Calculated properties

ωB97M-V//ωB97X-D3(BJ) predicts that the gas-phase dissociative ionization e⁻ + MeCHO → CH3CO⁺ + H + 2 e⁻ (parent molecule: acetaldehyde) has a 0 K thermochemical limit for the reaction of 10.67 eV.
CCSD(T)//ωB97X-D3(BJ) predicts that the gas-phase dissociative electron attachment e⁻ + GaH2(OH2) → GaH(OH2)⁻ (as loosely held pieces) + H (remark: not checked against measurements) has a 0 K thermochemical limit for the reaction of 1.50 eV.
CCSD(T)//ωB97X-D3(BJ) gives the gas-phase dissociative ionization e⁻ + AlMe(NHMe) → AlMe⁺ + NHMe + 2 e⁻ (remark: not checked against measurements) a 0 K thermochemical limit for the reaction of 10.50 eV.
B2GP-PLYP-D3(BJ)//ωB97X-D3(BJ) predicts that the gas-phase ion-pair dissociation e⁻ + AgCl(CO) → Ag(CO)⁺ + Cl⁻ + e⁻ (remark: not checked against measurements) has a 0 K thermochemical limit for the reaction of 7.19 eV.